Computed values

Beryllium replacing hafnium in monoclinic HfO2 (charge 0, atom: O with 1 O at 1.49 Å and 1 Hf at 2.13 Å, 1.9 Å from the defect) was studied in r2SCAN ΔSCF (remark: such values missed their lab check; metastable, as the same atoms form a lower defect), where its core-level O 1s binding-energy shift (relative to the same site in the perfect crystal) equals 1.56 eV, its core-level O 1s binding-energy shift (relative to the mean over O's sites in the perfect crystal) equals 1.32 eV, its initial-state part of the O 1s shift (relative to the same site in the perfect crystal) equals 1.50 eV and its final-state (screening) part of the O 1s shift (relative to the same site in the perfect crystal) equals 0.06 eV.
An In atom (bonded to 7 O at 2.11 to 2.64 Å) in non-crystalline In-Ga oxide of metal composition In:Ga = 3:1 (pristine structure from quench run 7) was studied in HSE06 on r2SCAN geometries (remark: such values missed their lab check, which had only other elements; a learned potential made the glass), where its quadrupole coupling C_Q of ¹¹⁵In equals 282 MHz.